Computed values

optB88-vdW//r2SCAN+rVV10 gives the reaction GaCl3 → GaCl2* + Cl* at a full inhibitor layer of aniline (bound by aniline → C6H6N* + ½ H2; 4.5 per nm²), less one molecule per cell, on bare TiN(100) (1.78 nm² cell) (remark: not checked against measurements) a reaction energy from the separated reactants to the adsorbed products of -2.60 eV. transition-state theory on r2SCAN+rVV10 predicts that the reaction Mo(PhEt)2 → C16H19Mo* + H* (by C-H scission; Mo(PhEt)2 = bis(ethylbenzene)molybdenum) at a full inhibitor layer of aniline (bound by aniline → C6H6N* + ½ H2; 2.7 per nm²) on bare tungsten(110) (1.48 nm² surface unit cell, gas-phase pressure of 10 Pa) (remark: not checked against measurements; with estimated vibrations) has an activation energy of the reaction from the adsorbed state, from the local Arrhenius slope at 250 °C of 0.78 eV, a log10 of the forward prefactor in s⁻¹ at 250 °C, with the adsorbed state as the initial state of 11.6, a log10[k(250 °C)/s⁻¹] for the adsorbed precursor state reacting of 4.1 and a log k_b (base 10, backward reaction, s⁻¹) at 250 °C of 3.2. transition-state theory on optB88-vdW//r2SCAN+rVV10 gives tetrakis(dimethylamido)hafnium adsorbed on a full inhibitor layer of butanethiol (bound by BuSH → C4H9S* + ½ H2; 5.9 per nm²) on bare copper(100) (1.01 nm² surface unit cell, gas-phase pressure of 10 Pa) (remark: not checked against measurements; with estimated vibrations) a log10 of the equilibrium fractional coverage by the intact molecule at 250 °C, ignoring reactions of -7.1. transition-state theory on HSE06-D3(BJ)//r2SCAN+rVV10 predicts that the reaction HfCl4 → HfCl3* + Cl* at a full inhibitor layer of dichlorodimethylsilane (bound by SiMe2Cl2 + H* → SiC2H6Cl* + HCl; 3.3 per nm²) on amorphous HfO2 with 6.7 OH per nm² (1.19 nm² cell, gas at 10 Pa) (remark: not checked against measurements; an unconfirmed saddle; one patch of a glass that a learned potential made; with estimated vibrations) has a log10[k(250 °C)/s⁻¹] for the adsorbed precursor state reacting of -5.1. transition-state theory on HSE06-D3(BJ)//r2SCAN+rVV10 gives the reaction O-H* + Ru(tmm)(CO)3 → O-Ru(CO)3(tmm·H)* (Ru(tmm)(CO)3 = tricarbonyl(trimethylenemethane)ruthenium) at a full inhibitor layer of (dimethylamino)dimethyl(octyl)silane (bound by SiMe2(nOct)(NMe2) + H* → SiC10H23* + C2H7N; 2.8 per nm²) on amorphous SiO2 with 4.1 OH per 100 Å² of surface (1.45 nm² surface unit cell, gas-phase pressure of 10 Pa) (remark: not checked against measurements; from a constrained structure, not a true saddle; one patch of a glass that a learned potential made; the slab has a lower form; with estimated vibrations) an activation energy of the reaction from the adsorbed state, from the local Arrhenius slope at 250 °C of 4.38 eV, a log10[k(250 °C)/s⁻¹] for the adsorbed precursor state reacting of -30.2 and a decadic logarithm of the reaction probability per incident molecule at 250 °C of -41.7. optB88-vdW//r2SCAN+rVV10 predicts that the reaction N-H* + Mo(PhEt)2 → N-Mo(PhEt)(PhEt·H)* (Mo(PhEt)2 = bis(ethylbenzene)molybdenum) on amorphous Si3N4 with 4.3 F and 4.3 NH per nm² (1.16 nm² cell) (remark: not checked against measurements; a structure isn't fully relaxed; its edge-sharing tetrahedra may be unusually reactive; one patch of a glass that a learned potential made; the slab has a lower form) has a reaction energy from the separated reactants to the adsorbed products of -0.13 eV. transition-state theory on optB88-vdW//r2SCAN+rVV10 gives the reaction Ru(acac)3 → Ru(acac)2* + acac* (Ru(acac)3 = tris(acetylacetonato)ruthenium) at a full inhibitor layer of acetic acid (bound by AcOH → C2H3O2* + ½ H2; 7.6 per nm²), less one molecule per cell, on bare ruthenium(0001) (1.57 nm² surface unit cell, gas-phase pressure of 10 Pa) (remark: not checked against measurements; a surface atom is drawn up, over an unknown barrier; from a constrained structure, not a true saddle; with estimated vibrations) a log10[k(250 °C)/s⁻¹] for the adsorbed precursor state reacting of -49.3.